Computed values

the reaction TiI4* + Si* → TiI3* + SiI* on Si-terminated C49-TiSi2(021) (axes a < c < b) was studied in rev-vdW-DF2 (remark: the surface itself rearranges), where its TS Ti···I distance (bond cleavage) equals 3.54 Å, its iodine-silicon distance in the activated complex (bond being formed) equals 2.56 Å, its TS imaginary mode frequency with a frozen slab (absolute value) equals 34 cm-1, its total net Bader charge of the adsorbed species in the TS geometry equals -0.26 e and its ZPE(TS) − ZPE(reactant state) equals 0.00 eV. the reaction TiI* → Ti* + I* on Si-terminated TiSi(210) (axes b < c < a) was studied in rev-vdW-DF2, where its TS Ti···I distance (bond cleavage) equals 5.02 Å, its TS imaginary mode frequency with a frozen slab (absolute value) equals 20 cm-1, its total net Bader charge of the adsorbed species in the TS geometry equals 0.19 e and its ZPE(TS) − ZPE(reactant state) equals -0.01 eV.